First-principles data

Compound  Space group  Case  Functional  Result  experiment
rhombohedral CdB2GeO6  #148  -  DFT-HSE06  calculated band gap 5.4 eV  -
orthorhombic AlTi  #67  -  DFT-r2SCAN  phonon-limited resistivity at 300 K 48 μΩ cm  AlTi (phase not stated): resistivity = 48.5 μΩ cm (fused sample)
AgCuZn4  P4/mmm  -  MACE-MPA-0 (machine-learned potential)  volume 18 Å³ per atom  -
tetragonal Au2GaAlSe4  #121  -  PET-OMAD-S+D3(BJ) (machine-learned potential)  volume 23 Å³ per atom  -
rhombohedral KLaS2  #166  -1.5% uniaxial strain along [1-100]  PET-OMat-S (machine-learned potential)  energy relative to the unstrained cell 1.352 meV/atom; uniaxial stress, positive in tension -0.964 GPa  -
LiCdAs  P63mc  -  DFT-PBEsol  lowest optical phonon at the zone centre (negative if imaginary) 52.88 cm⁻¹  -
monoclinic SnTa2S4Se2  #12  -  HSE06+D3(BJ)  formation energy -0.9 eV per atom  -
tetrataenite (NiFe)  -  +3.6% shear strain between [001] and [100]  DFT-HSE06  calculated band gap 0.0 eV  -
monoclinic LiH2PO3S  #8  -  MS0  calculated band gap 5.4 eV  -
trigonal CsRbPtC2  #156  -  PET-OMat-S (machine-learned potential)  volume 29 Å³ per atom  -
LiAgTe  Cmme  -  DFT-PBEsol  static dielectric constant 9  -
monoclinic Li2HgSiSSe3  #8  -  DFT-PBEsol  volume 23 Å³ per atom  -
hexagonal ZrN  #189  -1.2% biaxial strain in the (0001) plane  DFT (LDA)  calculated band gap 0.0 eV  unstrained ZrN (phase not stated): band gap = 0 eV (metallic, no gap)
tetragonal Sc8CuRuRh2  #139  -  DFT-PBEsol  density of states within about 0.4 eV of the Fermi level 1.189 states/eV per atom; shear modulus (Hill average) 25.59 GPa; Young's modulus (Hill average) 69.05 GPa; elastic constant C11 132.9 GPa; elastic constant C12 60.78 GPa; elastic constant C13 71.09 GPa  -
rhombohedral KPbSeI  #160  -  DFT-PBEsol  shear modulus (Hill average) 12.80 GPa; Young's modulus (Hill average) 32.88 GPa; elastic constant C11 42.89 GPa; elastic constant C12 14.52 GPa; elastic constant C13 18.76 GPa  -
cubic BAs  #216  +1% biaxial strain in the (110) plane  DFT-HSE06  calculated smallest direct gap 3.935 eV; energy relative to the unstrained cell 3.114 meV/atom; mean in-plane stress, positive in tension 3.699 GPa  unstrained BAs (F-43m): smallest direct gap = 4.12 eV (298 K, ellipsometry)
triclinic Sn3As2SeS5  #1  -  PET-OMAD-S (machine-learned potential)  lowest optical phonon at the zone centre (negative if imaginary) 45.26 cm⁻¹  -
tetragonal NaGaGeSe4  #82  -  SCAN  electron effective mass 0.35 electron masses  -
tetragonal LuP2O4Cl  #123  -  DFT-r2SCAN  formation energy -1.7 eV per atom  -
Zn6Se5Te  P3m1  -  HSE12  calculated smallest direct gap 1.788 eV  -
K3ClBr2  P-3m1  -  DFT (LDA)  formation energy -2.2 eV per atom  -
tetragonal LaRh2B2O  #139  -  MACE-MPA-0 (machine-learned potential)  formation energy -1.3 eV per atom  -
tetragonal Mg4RhAg  #123  at 4.5 GPa  DFT-HSE06  lowest optical phonon at the zone centre (negative if imaginary) 76.19 cm⁻¹  -
hexagonal Mg3ZnGa2Al3  #189  -  rev-vdW-DF2  density of states within about 0.2 eV of the Fermi level 0.321 states/eV per atom  -
orthorhombic ordered SnSe0.5Te0.5  #25  -  DFT-r2SCAN  volume 31 Å³ per atom  -
TiMoZn4  F-43m  -  revTPSS  volume 13 Å³ per atom  -
rhombohedral Ca2LaC2  #166  -  rVV10  formation energy 0.3 eV per atom  -
monoclinic In3GaP2Sb2  #5  -  DFT (LDA)  energy of mixing from In2PSb and Ga2PSb in the I-42d structure 7.164 meV/atom  -
Ba2Fe2Rh2SbAs3  C2  -  r2SCAN+rVV10  formation energy -0.6 eV per atom  -
TiCo3Ga4  P4/mmm  -  MACE-MPA-0 (machine-learned potential)  elastic constant C44 103.5 GPa; Poisson's ratio (Hill average) 0.299; longitudinal speed of sound in a polycrystal 5.566 km/s; transverse speed of sound in a polycrystal 2.981 km/s; elastic Debye temperature 422.5 K  -
monoclinic Al2Se3  #9  +1% biaxial strain in the (001) plane  DFT-HSE06  calculated band gap 2.9 eV  unstrained Al2Se3 (α, monoclinic, Cc): band gap = 3.1 eV
triclinic TaW4  #2  -  optB86b-vdW  density of states within about 0.4 eV of the Fermi level 0.404 states/eV per atom  -